Simulation summary

At the one-shot HSE06 on r2SCAN+rVV10 orbitals and geometries level, an unsupported (101) nanosheet comprising 8 cationic layers of orthorhombic Pca21-Hf0.5Zr0.5O2 (polar axis c, Hf and Zr in alternate planes, with 1 HF taken up on each face per 37 Å² cell) (remark: not checked against measurements; it may have no barrier to the lower form; sensitive to the arrangement of H; only metastable; the k-mesh can miss a band edge) shows an ionization potential (IP) on the positive-polarization side of 6.73 eV, an ionisation energy at the polarisation's negative face of 8.94 eV, an Eea (positively polarised face) of 2.12 eV, an E_vac − E_CBM at the negative polar face of 4.33 eV and a calculated energy band gap (counting any surface states) of 4.6 eV.